First-principles data

r2SCAN predicts that Sc3AgAl3Sn2 (space group P-62m) has a states at the Fermi level of 0.46 per eV per atom. r2SCAN+rVV10 gives InTi3S6 (space group P-3m1) a states at the Fermi level of 0.31 per eV per atom. r2SCAN predicts that LiAu$_{2}$ (space group No. 63) has a states at the Fermi level of 0.21 per eV per atom. r2SCAN gives Zr$_{2}$MnNi$_{2}$ (space group No. 71) a states at the Fermi level of 0.87 per eV per atom. r2SCAN predicts that Pd$_{2}$TiIn (space group No. 123) has a states at the Fermi level of 0.49 per eV per atom. r2SCAN gives AmPN$_{3}$ (space group No. 20) a states at the Fermi level of 0.11 per eV per atom. r2SCAN gives Heusler Ru2TiGa (space group Fm-3m) a states at the Fermi level of 0.79 per eV per atom. r2SCAN predicts that ScRhIrGa (space group No. 47) has a states at the Fermi level of 0.13 per eV per atom. r2SCAN predicts that Rb$_{3}$NaCa$_{2}$F$_{9}$ (space group No. 164) has a states at the Fermi level of 0.84 per eV per atom. r2SCAN gives BaPdIn (space group No. 12) a states at the Fermi level of 0.56 per eV per atom. r2SCAN predicts that La$_{2}$Mg$_{16}$Rh (space group No. 160) has a states at the Fermi level of 0.55 per eV per atom. r2SCAN gives SrCaCuS$_{3}$ (space group No. 63) a states at the Fermi level of 0.38 per eV per atom.